First-principles data

YScSe2O6F2 (space group Pm) by r2SCAN+D3(BJ)-ATM => theoretical Eg^dir 4.212 eV
Mg2SnGeO6 (space group R3) by r2SCAN => theoretical E_gap 4.0 eV
Heusler MnPd2In, (001) biaxial strain, ε = +1.5% by r2SCAN => lowest optical-branch frequency at the BZ center (negative for an imaginary mode) 107.5 cm-1
RbFeS2 (space group C2/c) by HSE06 => volume per atom 28 A^3/atom